First-principles data

crystal  symmetry  experiment  theory  remark  result
ε-MoO3  -  MoO3 (Pnma): electronic permittivity = 5.31, refractive index = 2.3  HSE06  -  electronic permittivity 4.68; refractive index 2.16; birefringence 0.295; reflectance below the gap 0.135; electronic polarisability 6.50 Å³ per formula unit
BaWTeO5F2  P21/c  -  r2SCAN  -  electronic permittivity 3.61; ionic permittivity 13.4; refractive index 1.90; birefringence 0.273; reflectance below the gap 0.096; electronic polarisability 17.0 Å³ per formula unit
Ba2YGaTe5  Cmc21  -  HSE06  -  electronic permittivity 7.21; refractive index 2.69; birefringence 0.170; reflectance below the gap 0.209; electronic polarisability 51.3 Å³ per formula unit
Ba3SeF3  R-3  -  r2SCAN and r2SCAN+rVV10  -  electronic permittivity 5.20; ionic permittivity 6.39; refractive index 2.28; birefringence 0.005; reflectance below the gap 0.152; electronic polarisability 26.8 Å³ per formula unit
švenekite (CaH4As2O8)  -  -  r2SCAN  has imaginary modes  electronic permittivity 2.75; refractive index 1.66; birefringence 0.062; reflectance below the gap 0.061; electronic polarisability 14.3 Å³ per formula unit; highest polar longitudinal frequency 3549 cm-1
AlVSbO6  P42nm  -  r2SCAN+U and HSE06  -  electronic permittivity 4.69; ionic permittivity 16.2; refractive index 2.17; birefringence 0.127; reflectance below the gap 0.136; electronic polarisability 11.9 Å³ per formula unit
LaP5  P21/m  -  r2SCAN  -  electronic permittivity 11.2; ionic permittivity 3.47; refractive index 3.34; birefringence 0.268; reflectance below the gap 0.291; electronic polarisability 24.5 Å³ per formula unit
MgSiAsP  Cc  -  HSE06  -  electronic permittivity 7.98; refractive index 2.82; birefringence 0.053; reflectance below the gap 0.228; electronic polarisability 14.7 Å³ per formula unit
C16H12Cl2CoN8  P-1  -  r2SCAN+rVV10 and HSE06  -  electronic permittivity 2.84; ionic permittivity 0.79; refractive index 1.69; birefringence 0.117; reflectance below the gap 0.065; electronic polarisability 39.0 Å³ per formula unit
Gd5Ru2O12  C2/m  -  HSE06  -  electronic permittivity 5.52; refractive index 2.35; birefringence 0.741; reflectance below the gap 0.162; electronic polarisability 37.1 Å³ per formula unit
Rb2PtI6  Fm-3m  -  HSE06  -  electronic permittivity 4.88; refractive index 2.21; birefringence 0.000; reflectance below the gap 0.142; electronic polarisability 47.0 Å³ per formula unit
AlTa3(PO4)6  R3  -  HSE06  -  electronic permittivity 2.85; refractive index 1.69; birefringence 0.027; reflectance below the gap 0.066; electronic polarisability 42.8 Å³ per formula unit